Computed values

Crystal & Symmetry & Method & Shear modulus [GPa] & Young's modulus [GPa] \\
\hline
Y$_6$Ga$_2$Al & #62 & r²SCAN & 27 & 71 \\
K$_4$IrO$_4$ & #12 & r²SCAN & 18 & 45 \\
Zr$_2$TcIn & #225 & r²SCAN & 39 & 106 \\
LiNbO3-type FeScO$_3$ & - & r2SCAN+U & 85 & 224 \\
Li$_2$ZnNb$_4$O$_{12}$ & #1 & r²SCAN & 60 & 153 \\
InSCl & #14 & r2SCAN+rVV10 & 14 & 37 \\
Ti$_3$CBi & #221 & r2SCAN+rVV10 & 39 & 107 \\
OsAl$_3$ & #194 & r²SCAN & 88 & 223 \\